1. Ca2ScRuO6 [No. 12]: vdW-DF-C09 electronic DOS in a window of about ±0.2 eV centered on the Fermi energy 0.301 states/eV per atom, spin polarization near the Fermi level 37.05 %, maximum atom-resolved spin moment 1.588 μ_B
2. TiCoPtAl [No. 216]: WC electronic DOS in a window of about ±0.2 eV centered on the Fermi energy 0.838 states/eV per atom, avg. Fermi velocity v_F 2.252 10⁵ m/s, spin polarization near the Fermi level -12.73 %, elastic stiffness constant C11 191.8 GPa, elastic stiffness constant C12 191.8 GPa, elastic stiffness constant C44 102.7 GPa
3. V6C3O [No. 146]: PBEsol electronic DOS in a window of about ±0.2 eV centered on the Fermi energy 0.518 states/eV per atom
4. Mo4Se3Te5, sheet: PBEsol electronic DOS in a window of about ±0.2 eV centered on the Fermi energy 0.243 states/eV per atom
5. HfPtSe2Te2 [No. 156]: TM electronic DOS in a window of about ±0.2 eV centered on the Fermi energy 0.142 states/eV per atom
6. Pt2PdTeSe5 [No. 8]: WC (remark: doubtful) electronic DOS in a window of about ±0.2 eV centered on the Fermi energy 0.319 states/eV per atom
7. Nb3Co2PdSi3 [No. 156]: LAK electronic DOS in a window of about ±0.2 eV centered on the Fermi energy 0.393 states/eV per atom
8. Fe8RuNi [No. 156]: PBEsol electronic DOS in a window of about ±0.2 eV centered on the Fermi energy 1.238 states/eV per atom, spin polarization near the Fermi level -1.75 %, maximum atom-resolved spin moment 0.869 μ_B
9. Zr3NbFe2 [P4/mmm]: r2SCAN electronic DOS in a window of about ±0.2 eV centered on the Fermi energy 0.644 states/eV per atom, polycrystalline shear modulus in the Voigt-Reuss-Hill approximation 62.92 GPa, VRH Young's modulus 165.4 GPa, elastic stiffness constant C11 272.6 GPa, elastic stiffness constant C12 85.93 GPa, elastic stiffness constant C13 104.7 GPa
10. SrO4 [C2/c]: LDA electronic DOS in a window of about ±0.2 eV centered on the Fermi energy 0.991 states/eV per atom
11. Hf4AgIn3 [No. 139]: BEEF-vdW electronic DOS in a window of about ±0.2 eV centered on the Fermi energy 0.801 states/eV per atom
12. NbC [No. 187], -1.6% uniaxial strain along [0001]: HSE06 electronic DOS in a window of about ±0.2 eV centered on the Fermi energy 0.585 states/eV per atom
13. La3Cu [No. 123]: TM electronic DOS in a window of about ±0.2 eV centered on the Fermi energy 1.451 states/eV per atom, avg. Fermi velocity v_F 3.093 10⁵ m/s
14. NbIr [No. 123]: HSE06 electronic DOS in a window of about ±0.2 eV centered on the Fermi energy 0.595 states/eV per atom, avg. Fermi velocity v_F 8.704 10⁵ m/s
15. Fe6Co2PtNi [P4mm]: mBEEF electronic DOS in a window of about ±0.2 eV centered on the Fermi energy 0.444 states/eV per atom, spin polarization near the Fermi level -41.18 %, maximum atom-resolved spin moment 3.148 μ_B
16. VNi3Si2 [No. 187]: SCAN electronic DOS in a window of about ±0.2 eV centered on the Fermi energy 0.692 states/eV per atom
17. IrRu7 [No. 225]: r2SCAN electronic DOS in a window of about ±0.2 eV centered on the Fermi energy 0.963 states/eV per atom
18. TiCoCu [I4mm], at 7.5 GPa: AM05 electronic DOS in a window of about ±0.2 eV centered on the Fermi energy 0.802 states/eV per atom, avg. Fermi velocity v_F 2.031 10⁵ m/s, maximum atom-resolved spin moment 0.000 μ_B
19. Zr2SnC [No. 194], on the lattice of Zr2GeC: HSE06 (remark: doubtful) electronic DOS in a window of about ±0.2 eV centered on the Fermi energy 0.245 states/eV per atom, polycrystalline shear modulus in the Voigt-Reuss-Hill approximation 116.7 GPa, polycrystalline Poisson's ratio ν (Hill average) 0.264, polycrystalline longitudinal elastic wave velocity v_l 6.770 km/s, S-wave velocity of the polycrystalline material 3.834 km/s, Debye temperature derived from elastic moduli 499.9 K
20. MoW3 [No. 63]: PBEsol electronic DOS in a window of about ±0.2 eV centered on the Fermi energy 0.531 states/eV per atom
21. Ag3Sn5 [No. 8]: PBEsol electronic DOS in a window of about ±0.2 eV centered on the Fermi energy 0.393 states/eV per atom
22. MoP2 [C2/m], -1.2% uniaxial strain along [001]: r2SCAN electronic DOS in a window of about ±0.2 eV centered on the Fermi energy 0.243 states/eV per atom, E_strain 2.196 meV/atom, uniaxial stress (tension positive) -3.781 GPa
23. Sn2ZrS3Te3 [No. 156], +1.6% uniaxial strain along [11-20], other dimensions held: mTASK electronic DOS in a window of about ±0.2 eV centered on the Fermi energy 0.143 states/eV per atom
24. Ir2Ag3Cu2 [No. 12]: PBEsol electronic DOS in a window of about ±0.2 eV centered on the Fermi energy 0.961 states/eV per atom